Simulation summary

MgCd2SSe2 (Immm); PBEsol (remark: doubtful: the gap is so narrow that the bands may be crossed or inverted); computed band gap: 0.14 eV
CuHgInTe3 (Cm, monoclinic), neutral copper-on-tellurium antisite defect (Cu_Te) (next to 1 Cu, 1 Hg and 2 In), relative to the pure elements, supercell of 36 atoms; PET-OMAD-S (machine-learned potential); energy of formation: 2.57 eV
Mg2Zn5S7 (R3m, rhombohedral), neutral vacant magnesium site (Va_Mg) (site 2 of 2), 42 atoms/cell; r2SCAN (remark: doubtful: the moment doesn't fit the electron count, so bands are partly filled on this k-mesh); total magnetization of the cell: 1.854 μB; largest local magnetic moment (spin contribution): 0.355 μB
Li2AlBS4 (I-4), Be substituting for B, 1 in 8; HSE06 (remark: doubtful: the moment doesn't fit the electron count, so bands are partly filled on this k-mesh); computed widest gap in the density of states around EF: 3.850 eV; computed electronic gap between occupied and empty levels: 0.000 eV; total magnetization of the cell: 0.750 μB; largest local magnetic moment (spin contribution): 0.071 μB
Ti4Tl3InSn4 (Cm, monoclinic); PBEsol; average volume per atom: 20.9 Å³ per atom
SrAuAs (P63/mmc, hexagonal), germanium-for-arsenic substitution (Ge_As), 1/8 substitution; r2SCAN+rVV10; computed electronic gap between occupied and empty levels: 0.000 eV
Mg15Sb (P-6m2, hexagonal), neutral argon interstitial defect (Ar_i), Sb-rich limit, 48-atom supercell; mBEEF; energy of formation: 4.85 eV
MgPt5Ga (P4/mmm), neutral Pt vacancy (12-fold site), 28-atom cell; r2SCAN; average nearest-neighbor outward relaxation at the defect site: -0.035 Å; maximum change in position of a host atom: 0.124 Å
Cs2ZnSi (Cmcm, orthorhombic); PBEsol; incompressibility: 15 GPa
InGaAl10N10As2 (P1, triclinic); HSE06 (remark: doubtful: it includes the strain energy of another functional's geometry); enthalpy of formation: -0.98 eV/atom
V2MoCo (Fm-3m, cubic), neutral vacant molybdenum site (Va_Mo), relative to the pure elements, supercell of 32 atoms; r2SCAN+rVV10; energy of formation: 2.08 eV
Ti3Ni4 (R-3, rhombohedral), tantalum-for-titanium substitution (Ta_Ti), 1/12 substitution; r2SCAN; energy of substitution: 0.48 eV
Hf2ZrTiN4 (P4/mmm, tetragonal), oxygen-for-nitrogen substitution (O_N) (next to 4 Hf and 2 Zr), 1/16 substitution; HSE06; energy of substitution: -0.91 eV
YbScBi4O8I2 (I4/mmm); r2SCAN; average DOS within approximately ±0.4 eV of the Fermi level: 0.335 states/eV per atom; formation energy referenced to the P4/mmm phases of YbBi2O4I and ScBi2O4I: -11.01 meV atom⁻¹
Ta2NbWIr (Fmm2); MACE-MPA-0 (machine-learned potential); formation energy referenced to the I4/mmm phases of Ta2W2Ir and Ta2Nb2Ir: -15.44 meV atom⁻¹
TiRhPdGa (I-4m2, tetragonal), indium-for-gallium substitution (In_Ga), 1/8 substitution; r2SCAN; energy of substitution: 0.65 eV